First-principles data

Within DFT-PBEsol, cubic barium fluoride (Fm-3m, No. 225) is found to have a bulk modulus B of 63 GPa. As measured, it has a bulk modulus of 57 GPa (cubic, 293 K, polycrystal average from single-crystal data).
Within DFT-PBEsol, Ti2VCN2 (I4mm) is found to have a bulk modulus B of 300 GPa.
Within PET-OMAD-S (machine-learned potential), Al1 Ga1 P2 (P-4m2, No. 115) is found to have a bulk modulus B of 81 GPa.
Within DFT-PBEsol, C1 N1 Na1 O1 (R3m, No. 160) (+1% biaxial strain in the (0001) plane) is found to have a bulk modulus B of 25 GPa.
Al2 Hg1 S4 (I-4, No. 82) was studied in PET-OMAD-S (machine-learned potential), where its bulk modulus B equals 40 GPa.
Within PET-OMAD-S (machine-learned potential), Au2 Lu1 (I4/mmm, No. 139) is found to have a bulk modulus B of 109 GPa.
Within DFT-PBEsol, Ca3CdO4 (Pm-3m) is found to have a bulk modulus B of 121 GPa.
WVSi4 (P4/mmm) was studied in DFT-PBEsol, where its bulk modulus B equals 209 GPa.
Within PET-OMAD-S (machine-learned potential), CaAl2Si2-type BaCd2As2 (P-3m1, No. 164) is found to have a bulk modulus B of 47 GPa.
Ir3 V1 (Pm-3m, No. 221) was studied in DFT-PBEsol, where its bulk modulus B equals 357 GPa.
L21 YCu2In was studied in PET-OMAD-S (machine-learned potential), where its bulk modulus B equals 90 GPa.
Within DFT-PBEsol, RbICl2 (R-3m) is found to have a bulk modulus B of 12 GPa.
Within PET-MAD-S 1.6 (machine-learned potential), C2 Hf1 Nb1 (P4/mmm, No. 123) is found to have a bulk modulus B of 252 GPa.
Within DFT-PBEsol, Ag1 Ca3 (Pm-3m, No. 221) is found to have a bulk modulus B of 25 GPa.
C2 Ta1 Ti1 (P4/mmm, No. 123) was studied in PET-OMAD-S (machine-learned potential), where its bulk modulus B equals 271 GPa.
OsB2 (P63/mmc) was studied in DFT-PBEsol, where its bulk modulus B equals 345 GPa. Experimentally, OsB2 (Pmmn) has a bulk modulus of 365 GPa.
CaAuBi (F-43m) was studied in PET-OMAD-S (machine-learned potential), where its bulk modulus B equals 54 GPa.
zinc-blende ZnSe (F-43m) (at 1 GPa) was studied in DFT-PBEsol, where its bulk modulus B equals 70 GPa. In the lab, ZnSe (zincblende, F-43m) at ambient pressure shows a bulk modulus of 62 GPa (ultrasonic).
rock-salt BaS (Fm-3m) was studied in DFT (LDA), where its bulk modulus B equals 51 GPa. When it is measured, the bulk modulus is 55.6 GPa.
Within PET-MAD-S 1.6 (machine-learned potential), NbTi3N4 (P4/mmm) is found to have a bulk modulus B of 264 GPa.
Within DFT-PBEsol, HfSiC2 (P-4m2) is found to have a bulk modulus B of 176 GPa.
B1 Ga1 P2 (R3m, No. 160) (+4.5% uniaxial strain along [11-20]) was studied in DFT-PBEsol, where its bulk modulus B equals 99 GPa.
Pb2 Se1 Te1 (P4/mmm, No. 123) was studied in PET-OMAD-S (machine-learned potential), where its bulk modulus B equals 44 GPa.
RbO3I (R3m) was studied in DFT-PBEsol, where its bulk modulus B equals 28 GPa.